{"compound": "CInVZr", "space_group": "P-3m1, no. 164", "method": "DFT-LDA", "density of states N(E) averaged over approximately E_F ± 0.2 eV [states/eV per atom]": 0.593}
{"compound": "PtRuW2", "space_group": "Pmmm, no. 47", "method": "r²SCAN", "density of states N(E) averaged over approximately E_F ± 0.2 eV [states/eV per atom]": 0.509, "average v_F [10⁵ m/s]": 5.431, "Drude plasma energy ħω_p averaged over directions [eV]": 6.116, "⟨ρλ⟩ (orientational average) [10⁻¹⁶ Ω m²]": 9.188}
{"compound": "SrCd2Sn2", "space_group": "I4/mmm", "system": "on the lattice of SrCd2Ge2", "method": "r²SCAN", "density of states N(E) averaged over approximately E_F ± 0.2 eV [states/eV per atom]": 0.311, "Drude plasma energy ħω_p averaged over directions [eV]": 4.269, "ab-plane unscreened plasma frequency [eV]": 4.236, "intraband plasma energy for polarisation parallel to the c axis [eV]": 4.333, "⟨ρλ⟩ (orientational average) [10⁻¹⁶ Ω m²]": 20.82, "bulk resistivity × MFP, basal plane [10⁻¹⁶ Ω m²]": 22.70}
{"compound": "Lu5In", "space_group": "P4/mmm", "method": "PBEsol+SOC", "density of states N(E) averaged over approximately E_F ± 0.2 eV [states/eV per atom]": 1.056}
{"compound": "Ca2LaRhSr", "space_group": "P4/mmm, no. 123", "system": "constrained to the SrCa2LaNi lattice", "method": "HSE", "density of states N(E) averaged over approximately E_F ± 0.2 eV [states/eV per atom]": 0.752}
{"compound": "AuBaPb3", "space_group": "I4mm, no. 107", "method": "GGA-PBEsol", "density of states N(E) averaged over approximately E_F ± 0.2 eV [states/eV per atom]": 0.367, "Voigt–Reuss–Hill shear modulus [GPa]": 9.76, "isotropic Young's modulus in the Voigt–Reuss–Hill (VRH) scheme [GPa]": 27.41, "stiffness matrix element C11 [GPa]": 57.42, "stiffness matrix element C12 [GPa]": 46.56, "stiffness matrix element C13 [GPa]": 38.57}
{"compound": "fluorite-type CoSi2", "system": "under biaxial strain of +2% in the (110) plane", "method": "r²SCAN", "density of states N(E) averaged over approximately E_F ± 0.2 eV [states/eV per atom]": 0.336, "average v_F [10⁵ m/s]": 7.529, "Drude plasma energy ħω_p averaged over directions [eV]": 6.430, "⟨ρλ⟩ (orientational average) [10⁻¹⁶ Ω m²]": 9.485, "E_strain [meV/atom]": 9.788, "mean in-plane stress (negative in compression) [GPa]": 5.752, "lab value": "unstrained CoSi2 (Fm-3m): plasma energy 5.8 eV (optical)"}
{"compound": "IrRhSnZn", "space_group": "F-43m, no. 216", "method": "r²SCAN", "density of states N(E) averaged over approximately E_F ± 0.2 eV [states/eV per atom]": 0.513, "average v_F [10⁵ m/s]": 4.068, "Drude plasma energy ħω_p averaged over directions [eV]": 4.966, "⟨ρλ⟩ (orientational average) [10⁻¹⁶ Ω m²]": 14.60}
{"compound": "Al4Rh3Ru", "space_group": "Pmmm, no. 47", "method": "GGA-PBEsol", "density of states N(E) averaged over approximately E_F ± 0.2 eV [states/eV per atom]": 0.173, "Voigt–Reuss–Hill shear modulus [GPa]": 125.0, "isotropic Young's modulus in the Voigt–Reuss–Hill (VRH) scheme [GPa]": 314.1, "Poisson's ratio from the Hill-averaged bulk and shear moduli": 0.257, "polycrystalline longitudinal sound velocity [km/s]": 6.825, "isotropic aggregate V_S [km/s]": 3.903}
{"compound": "CSi3", "space_group": "P2/m, no. 10", "method": "r²SCAN+rVV10", "density of states N(E) averaged over approximately E_F ± 0.2 eV [states/eV per atom]": 0.172}
{"compound": "S3Se2Sn3Te", "space_group": "P3m1, no. 156", "method": "HSE06+D3(BJ)", "density of states N(E) averaged over approximately E_F ± 0.2 eV [states/eV per atom]": 0.296}
{"compound": "B4Nb3Ti", "space_group": "Pmm2, no. 25", "method": "HSE", "density of states N(E) averaged over approximately E_F ± 0.2 eV [states/eV per atom]": 0.233, "Voigt–Reuss–Hill shear modulus [GPa]": 222.2, "isotropic Young's modulus in the Voigt–Reuss–Hill (VRH) scheme [GPa]": 523.7, "Poisson's ratio from the Hill-averaged bulk and shear moduli": 0.179, "polycrystalline longitudinal sound velocity [km/s]": 9.042, "isotropic aggregate V_S [km/s]": 5.656}
{"compound": "BaCu4P2", "space_group": "Cmmm", "method": "HSE", "density of states N(E) averaged over approximately E_F ± 0.2 eV [states/eV per atom]": 0.261}
{"compound": "Hf2MoPd", "space_group": "Fm-3m, no. 225", "method": "HSE", "density of states N(E) averaged over approximately E_F ± 0.2 eV [states/eV per atom]": 0.287, "average v_F [10⁵ m/s]": 6.104}
{"compound": "Ge2Si", "space_group": "Fm-3m, no. 225", "method": "HSE", "remark": "doubtful: it relaxed to a cell whose proportions differ from the given one's by over 8%", "density of states N(E) averaged over approximately E_F ± 0.2 eV [states/eV per atom]": 0.393, "average v_F [10⁵ m/s]": 13.07}
{"compound": "W", "space_group": "Pm-3n, no. 223", "system": "under biaxial strain of -0.75% in the (001) plane", "method": "HSE", "density of states N(E) averaged over approximately E_F ± 0.2 eV [states/eV per atom]": 0.263, "E_strain [meV/atom]": 4.187, "mean in-plane stress (negative in compression) [GPa]": -5.650}
{"compound": "CuPdScSn", "space_group": "F-43m, no. 216", "method": "GGA-PBEsol", "density of states N(E) averaged over approximately E_F ± 0.2 eV [states/eV per atom]": 0.367, "average v_F [10⁵ m/s]": 5.346, "Voigt–Reuss–Hill shear modulus [GPa]": 32.29, "isotropic Young's modulus in the Voigt–Reuss–Hill (VRH) scheme [GPa]": 89.34, "stiffness matrix element C11 [GPa]": 140.8, "stiffness matrix element C12 [GPa]": 121.1}
{"compound": "AlSnY6", "space_group": "P4/mmm, no. 123", "system": "constrained to the Sc6AlSn lattice", "method": "optB88-vdW", "density of states N(E) averaged over approximately E_F ± 0.2 eV [states/eV per atom]": 0.957}
{"compound": "Mn2N", "space_group": "P63/mmc", "method": "GGA-PBEsol", "density of states N(E) averaged over approximately E_F ± 0.2 eV [states/eV per atom]": 0.858}
{"compound": "Ba3Mg2Zn", "space_group": "P4/mmm, no. 123", "method": "HSE", "density of states N(E) averaged over approximately E_F ± 0.2 eV [states/eV per atom]": 0.703, "Voigt–Reuss–Hill shear modulus [GPa]": 10.75, "isotropic Young's modulus in the Voigt–Reuss–Hill (VRH) scheme [GPa]": 26.71, "stiffness matrix element C11 [GPa]": 24.69, "stiffness matrix element C12 [GPa]": 12.10, "stiffness matrix element C13 [GPa]": 14.31}
{"compound": "AlAsBN", "space_group": "Pmm2, no. 25", "system": "constrained to the AlBNP lattice", "method": "MS-B86bl", "density of states N(E) averaged over approximately E_F ± 0.2 eV [states/eV per atom]": 0.160, "average v_F [10⁵ m/s]": 8.938}
{"compound": "CHfSbZr", "space_group": "P63mc, no. 186", "method": "GGA-PBEsol", "density of states N(E) averaged over approximately E_F ± 0.2 eV [states/eV per atom]": 0.481}
{"compound": "GaIn5", "space_group": "C2/m, no. 12", "method": "HSE12s", "density of states N(E) averaged over approximately E_F ± 0.2 eV [states/eV per atom]": 0.364}
{"compound": "PtSbTe", "space_group": "Pmn21, no. 31", "method": "GGA-PBEsol", "density of states N(E) averaged over approximately E_F ± 0.2 eV [states/eV per atom]": 0.519, "Voigt–Reuss–Hill shear modulus [GPa]": 28.84, "isotropic Young's modulus in the Voigt–Reuss–Hill (VRH) scheme [GPa]": 79.27, "Poisson's ratio from the Hill-averaged bulk and shear moduli": 0.374, "polycrystalline longitudinal sound velocity [km/s]": 3.780, "isotropic aggregate V_S [km/s]": 1.695}